DFT results

At the a mean-field microkinetic model on rev-vdW-DF2 (worse than guessing on published processes) level, thermal ALD of Mo on Mo(110) from MoHCp(CO)3, then CH3CH(CH3)OH (doses: 10 Pa for 2 s then 100 Pa for 10 s, with 5 s purges) (remark: this model missed its lab check; the model has no sink for the precursor's carbon, so any that stays limits growth; no growth of Mo, with solid C favoured; that may be false, as this functional puts deposition too far uphill) shows a net Mo atom uptake per ALD cycle at 100 °C of 0.00 atoms/nm², a net Mo atom uptake per ALD cycle at 300 °C of 0.00 atoms/nm² and a net Mo atom uptake per ALD cycle at 400 °C of 0.00 atoms/nm².